First-principles data

DFT (r2SCAN) run on interstitial oxygen in the asymmetric Σ17 (1 -5 5)/(-7 -1 1) boundary with 61.9° misorientation in fluorite-structured CoSi2, MLIP stability rank 11/77 (rank 1 most stable), solute coverage 0.99 atoms/nm² (remark: not checked against measurements; may depend on the cell's size) finished: segregation energy (segregated site minus most favorable site in bulk CoSi2) = -0.44 eV